DFT results

- tetragonal Ag2HgSnTe4 (space group P-42m): r2SCAN+rVV10 (remark: with most of the surface rearranged) flatness of the equilibrium shape 1.22, elongation of the equilibrium shape 1, formation energy of a 5 nm particle -0.034 eV per atom
- B3AsO6 (space group P212121), face: (0 1 3): r²SCAN (remark: with most of the surface rearranged) flatness of the equilibrium shape 1.28
- monoclinic Cu2HgSiTe2Se2 (space group C2): r2SCAN+rVV10 flatness of the equilibrium shape 1.25, mean surface energy of the equilibrium shape 0.49 J/m²
- trigonal In19As14Te7 (space group P31m): r2SCAN+rVV10 (remark: with most of the surface rearranged) flatness of the equilibrium shape 1.55, mean surface energy of the equilibrium shape 0.42 J/m², formation energy of a 5 nm particle -0.222 eV per atom
- VW12Pb (space group I4/mmm): r²SCAN flatness of the equilibrium shape 15.13, share of the equilibrium shape on its main form of face 89 %, mean surface energy of the equilibrium shape 0.51 J/m², sphericity of the equilibrium shape 0.35
- Cs2Ba4Ag2Au21 (space group C2/m): r2SCAN+rVV10 flatness of the equilibrium shape 4.47, share of the equilibrium shape on its main form of face 69 %, mean surface energy of the equilibrium shape 0.37 J/m², formation energy of a 5 nm particle -0.285 eV per atom
- rhombohedral Co3Al2O8 (space group R-3m): r²SCAN flatness of the equilibrium shape 1.44, elongation of the equilibrium shape 1, formation energy of a 5 nm particle -1.803 eV per atom
- hexagonal CsTi24Ta6Ga9C18O6 (space group P-62m): r²SCAN flatness of the equilibrium shape 5.78, share of the equilibrium shape on its main form of face 76 %, mean surface energy of the equilibrium shape 0.67 J/m², formation energy of a 5 nm particle -1.094 eV per atom, sphericity of the equilibrium shape 0.57
- Nd7B8C8TeSeS3 (space group Aea2): r2SCAN+rVV10 (remark: with most of the surface rearranged) flatness of the equilibrium shape 3.51, share of the equilibrium shape on its main form of face 61 %, mean surface energy of the equilibrium shape 0.83 J/m², formation energy of a 5 nm particle -0.869 eV per atom, sphericity of the equilibrium shape 0.71
- Ta7Se2S (space group P4/nmm): r2SCAN+rVV10 flatness of the equilibrium shape 6.29, formation energy of a 5 nm particle -0.368 eV per atom
- CsTa8B2Te8 (space group P422): r²SCAN flatness of the equilibrium shape 1
- rhombohedral lanthanum tungsten nitride: r²SCAN flatness of the equilibrium shape 1
- Pb2Al6SnSi6O24 (space group P3): r²SCAN (remark: with most of the surface rearranged) flatness of the equilibrium shape 1
- Cs2Ba2TiNb2O10 (space group Amm2): r²SCAN flatness of the equilibrium shape 7.89, share of the equilibrium shape on its main form of face 82 %
- rhombohedral In17N12 (space group R3m): r2SCAN+rVV10 flatness of the equilibrium shape 2.68, mean surface energy of the equilibrium shape 0.81 J/m²
- hexagonal KNi4Sc16Ge4Te16 (space group P-6m2): r2SCAN+rVV10 flatness of the equilibrium shape 4.96, formation energy of a 5 nm particle -1.114 eV per atom